Formula & Symmetry & Case & Method & Remark & Result \\
\hline
Hf6GeAs2 & P31m & Ti substituting for Hf (12-fold site), 1 in 18 & r²SCAN & - & density of electronic states g(E) within roughly 0.4 eV on either side of the Fermi level 0.420 states/eV per atom \\
VWGeSi3 & P4mm & Ga substituting for Ge, 1 in 4 & DFT-LDA & - & density of electronic states g(E) within roughly 0.4 eV on either side of the Fermi level 0.350 states/eV per atom \\
TaNb$_2$VN$_4$ & P3m1 & neutral vacant vanadium site, supercell of 32 atoms & GGA-PBEsol & - & density of electronic states g(E) within roughly 0.4 eV on either side of the Fermi level 0.313 states/eV per atom; electron spin polarization in an energy window around E$_F$ 16.96 %; total spin moment per cell 1.367 Bohr magnetons; maximum site-projected spin moment 0.366 Bohr magnetons \\
BaPtBiO$_6$ & P312 & F on the O site, 1 of 18 replaced & GGA-PBEsol & - & density of electronic states g(E) within roughly 0.4 eV on either side of the Fermi level 0.555 states/eV per atom \\
RuCuAl2 & Fm-3m & - & rev-vdW-DF2 & - & density of electronic states g(E) within roughly 0.4 eV on either side of the Fermi level 0.427 states/eV per atom \\
Cr$_4$ZnGaS$_8$ & I$\bar{4}$m2 & - & DFT-LDA & - & density of electronic states g(E) within roughly 0.4 eV on either side of the Fermi level 0.368 states/eV per atom; electron spin polarization in an energy window around E$_F$ 21.02 %; maximum site-projected spin moment 3.177 Bohr magnetons \\
ordered Cs$_{0.5}$Na$_{0.5}$CdSb & P$\bar{3}$m1 & Ge on the Sb site, 1 of 8 replaced & r2SCAN+SOC & - & density of electronic states g(E) within roughly 0.4 eV on either side of the Fermi level 0.270 states/eV per atom \\
CaLa2Ru & C2/m & - & GGA-PBEsol & - & density of electronic states g(E) within roughly 0.4 eV on either side of the Fermi level 0.841 states/eV per atom \\
Ca$_2$IrSn$_8$ & P4/mmm & Sr on the Ca site, 1 of 8 replaced & DFT-LDA & - & density of electronic states g(E) within roughly 0.4 eV on either side of the Fermi level 0.412 states/eV per atom \\
Ti$_6$ZnBi & Pm$\bar{3}$ & Ge on the Bi site, 1 of 4 replaced & AM05 & - & density of electronic states g(E) within roughly 0.4 eV on either side of the Fermi level 1.384 states/eV per atom \\
Ta$_3$Si$_2$ & P4/mbm & - & MS-B86bl & - & density of electronic states g(E) within roughly 0.4 eV on either side of the Fermi level 0.519 states/eV per atom \\
PdAl2 & Fm-3m & Sc substituting for Al, 1 in 16 & AM05 & - & density of electronic states g(E) within roughly 0.4 eV on either side of the Fermi level 0.415 states/eV per atom \\
Sr$_2$Ga$_2$Al & C2/m & - & HSE & - & density of electronic states g(E) within roughly 0.4 eV on either side of the Fermi level 0.394 states/eV per atom \\
TiNi$_2$ZnAl$_4$ & C2/m & - & GGA-PBEsol & - & density of electronic states g(E) within roughly 0.4 eV on either side of the Fermi level 0.423 states/eV per atom \\
LaMn$_2$BSi$_2$ & P4/mmm & Al on the Si site, 1 of 8 replaced & r²SCAN & doubtful & density of electronic states g(E) within roughly 0.4 eV on either side of the Fermi level 0.370 states/eV per atom; electron spin polarization in an energy window around E$_F$ -0.75 %; total spin moment per cell 7.624 Bohr magnetons \\
Ti2Mn3PdCd2 & Fmmm & - & r²SCAN & doubtful & density of electronic states g(E) within roughly 0.4 eV on either side of the Fermi level 0.774 states/eV per atom; electron spin polarization in an energy window around E$_F$ -37.41 %; maximum site-projected spin moment 3.670 Bohr magnetons \\